DFT results

Within DFT (LDA), a neutral missing lanthanum atom in orthorhombic InLaOSe2 (#39) (30-atom cell) is found to have a calculated widest band gap in the vicinity of the Fermi level of 0.608 eV and a calculated electronic gap between occupied and empty levels of 0.000 eV.

Within EAM (force field), trigonal Cu2Ni (#164) is found to have an atomic volume of 11.6 A^3/atom.

S substituting for Se (site 2 of 4) in In7GaTe4Se4 (Pm) (12.5% S) was studied in HSE06+D3(BJ) (remark: doubtful: differences from other cells or methods may come from unequal k-meshes, smearings or other settings), where its calculated widest band gap in the vicinity of the Fermi level equals 0.727 eV and its calculated electronic gap between occupied and empty levels equals 0.727 eV.

Zirconium incorporated on the hafnium sublattice in trigonal Hf2S (#164) (1 in 18) was studied in TM (remark: doubtful: it includes the strain energy of another functional's geometry), where its substitutional energy equals -0.13 eV.

Within DFT (r2SCAN), Zn substituting for Au (site 1 of 2) in BaLaAu4 (I-4m2) (1 in 20) is found to have a cell parameter a of 4.280 Å, a lattice constant c of 17.57 Å, a ⟨d⟩ from the doped site to its 3 NNs of 2.522 Å and a ΔV/V (per-atom volumes) of -0.444 %.

Within DFT (PBEsol), monoclinic ordered Ta2Te2.5Se0.5 (#6) is found to have an average bond length from Se to its 3 closest atoms of 2.560 Å and an average bond length from Te to its 3 closest atoms of 2.798 Å.

Neutral antisite tellurium on the antimony sublattice in rhombohedral SnY8Sb3Te4 (#166) (32-atom cell) was studied in hybrid DFT (HSE06), where its density of states within about 0.4 eV of the Fermi energy equals 0.332 states/eV per atom.

A neutral Zn vacancy in Ba4Mg3Zn (P4/mmm) (32-atom cell, from the pure elements) was studied in r2SCAN+SOC (remark: doubtful: it includes the strain energy of another functional's geometry), where its formation energy equals 0.51 eV.

Within DFT (LDA), trigonal W4NbCN4 (#156) is found to have a density of states within about 0.4 eV of the Fermi energy of 0.387 states/eV per atom.

Within DFT (r2SCAN), tetragonal PtCo3Fe2 (#123) is found to have a density of states within about 0.4 eV of the Fermi energy of 0.482 states/eV per atom, a spin polarisation near the Fermi level of -50.27 % and a max. atomic spin moment ms of 3.027 μB.

Within rev-vdW-DF2, ZnCoTe2O6 (P21/c) is found to have a max. atomic spin moment ms of 2.546 μB.

A neutral Ge vacancy in Ag3GeS4 (I-42m) (32-atom cell) was studied in DFT (LDA), where its density of states within about 0.4 eV of the Fermi energy equals 0.566 states/eV per atom.

Aluminum incorporated on the silicon sublattice (next to 9 Si, 4 Ti and 1 W) in orthorhombic WTi3Si8 (#21) (1 in 16) was studied in DFT (PBEsol), where its substitutional energy equals 0.28 eV.

Within DFT (PBEsol), rhombohedral Al2In3N4As (#160) is found to have a lowest zone-centre optic mode frequency (negative when imaginary) of 43.26 cm^-1.

Within TM, Ta3IrRu3Al (I4mm) is found to have a density of states within about 0.4 eV of the Fermi energy of 0.583 states/eV per atom.

Mg2Ge2PAs3 (C2) was studied in r2SCAN0, where its calculated band-gap energy equals 2.67 eV.